DFT results

crystal; symmetry; system; functional; remark; substitution energy [eV]
MgCu2SiSe4; Pmn21; W substituting for Si, 1 in 4; PET-OMat-S (machine-learned potential); -; 2.34
SrAl2S4; Cccm; Zn substituting for Al, 1 in 12; DFT-r2SCAN; -; 2.95
GeBi2Te4; No. 166; calcium substitutional on bismuth, 1 in 8; DFT-HSE06; doubtful: it includes the strain energy of another functional's geometry; -2.21
langasite-type Ba3Ga3Si2NbO14; -; aluminum substitutional on silicon, 1 in 4; mBEEF; doubtful: it includes the strain energy of another functional's geometry; 2.91
CuO (cupric oxide); No. 131; chromium substitutional on copper, 1 in 16; DFT-PBEsol; -; -1.64
TaW3S8; No. 44; chlorine substitutional on sulfur (site 4 of 4), 1 in 16; r²SCAN+D3(BJ)-ATM; doubtful: it includes the strain energy of another functional's geometry; -0.27
Al2NP; Pmc21; As substituting for N, 1 in 16; DFT-PBEsol; -; 2.30
ordered Ga0.5Al0.5P0.25As0.75; No. 42; silicon substitutional on arsenic (site 1 of 2), 1 in 12; DFT-PBEsol; -; 1.76
AlB2PAs2; Imm2; Si substituting for As, 1 in 18; AM05; doubtful: it includes the strain energy of another functional's geometry; 0.95
Nb5Se4; No. 87; tantalum substitutional on niobium (12-fold site), 1 in 15; rev-vdW-DF2; doubtful: it includes the strain energy of another functional's geometry; 0.23
MoCuAl4; No. 139; indium substitutional on aluminum, 1 in 16; DFT-PBEsol; -; 0.49
AsSBr; No. 11; zinc substitutional on arsenic, 1 in 8; rVV10; -; -0.28
epsilon-tantalum nitride; No. 189; calcium substitutional on tantalum (3-fold site), 1 in 18; DFT-HSE06; -; 2.65
cooperite (platinum(II) sulfide); -; rhodium substitutional on platinum, 1 in 16; DFT-HSE06; -; 0.31
Hf2Ti3N4; No. 164; oxygen substitutional on nitrogen (site 2 of 2), 1 in 16; r²SCAN+D3(BJ); -; -1.45
zinc-blende cadmium selenide; -; mercury substitutional on cadmium, 1 in 16; DFT-HSE06; doubtful: it includes the strain energy of another functional's geometry; 0.91